First-principles data

formula; case; method; remark; ε(+1/0) − E_VBM (monoclinic ZrO2) [eV]
interstitial-type H defect near the interface of a monoclinic ZrO2(001) layer on non-crystalline SiO2; 0.1 Å from interface 1 in a-SiO2, bonded to 1 O for q = +1 and to 1 Si + 1 Zr for q = -1; r2SCAN; "one site in one model; one charge is only metastable; the H stays a proton, with its electrons on the stack's own atoms; a charge may be bound only by the small cell; the same calculation in HSE06 missed its lab check"; 4.48